compound, space group, system, functional, result
NiAl₇, Fm3̄m, -, HSE12s, density of electronic states g(E) within roughly 0.4 eV on either side of the Fermi level 0.357 states/eV per atom
TlSe-type In₀.₅Ga₀.₅Te, I4/mcm, "Sn at the Te position (SnTe), sublattice concentration 1/16", DFT-PBEsol, substitutional energy 1.1 eV
Li2MnBr4, Cmmm, "Pt substituting for Li, 1 in 8", r²SCAN+rVV10, total spin moment ms of the cell 21 Bohr magnetons; maximum local spin moment 4.601 Bohr magnetons
CoAl₅(101̄0) slab, P3̄m1, 9.7 Å thick film, v2-sregTM, magnetic moment 0.1 μB/atom